First-principles data

r2SCAN meta-GGA run on substitutional C on an O site near the amorphous SiO2/amorphous InGaZnO4 interface, within non-crystalline InGaZnO4, 4.0 Å from interface no. 1 (remark: one site in one model; the glass itself may hold the carrier; includes a wider rearrangement of the stack; an unsure charge correction; the same calculation in HSE06 missed its lab check) finished: transition level above valence band of amorphous InGaZnO4 (+6/+4) = 1.41 eV